{"formula": "acid hydrolysis of the Si–O bond in the low-k organosilicate cluster model Si(CH3)2F-OSiH3 by aqueous H3O⁺", "case": "3 further explicit waters, etchant at 1 mol/L, associative path", "xc": "ωB97M-V/SMD//B3LYP-D4", "remark": "this method missed its lab check; a structure keeps a stray imaginary mode; probably too high, as the hydronium must stay beside the bond", "electronic energy change on forming the intermediate adduct from the isolated reactants [kJ/mol]": 24.9, "ΔE_elec of the Si–O bond-breaking transition state TS2 vs. separated reactants [kJ/mol]": 27.7}
{"formula": "hydrolysis of SiH2(GeH3)–GeH3 (a cluster mimicking SiGe) at the Si–Ge bond promoted by H3PO4(aq)", "case": "3 further explicit waters, etchant at 1 mol/L, direct path with no adduct", "xc": "ωB97M-V/SMD//B3LYP-D4", "remark": "this method missed its lab check; a structure keeps a stray imaginary mode", "electronic energy of intermediate IM (target bond cleaved, entering group bonded to the central atom) measured from the separated-reactant limit [kJ/mol]": 85.6}